First-principles data

crystal	symmetry	system	method	remark	result
InAl2N3	Cc	-	PBEsol	-	mean atomic volume 11.9 Å3/atom
CrRbCl3	C2/c	Bi_{Cr} (site 2 of 2), site fraction 1/8	r2SCAN	not the ground state; doubtful: two programs disagree under PBEsol	total spin magnetic moment of the cell 29 Bohr magnetons